compound, space group, system, functional, calculated min. direct gap [eV]
orthorhombic In₅AlN₆, No. 25, -, HSE06, 0.945
monoclinic ordered GeS₀.₅Te₀.₅, No. 8, "ε_biax = +1% in the (001) plane, all other strains zero", r2SCAN0, 1.505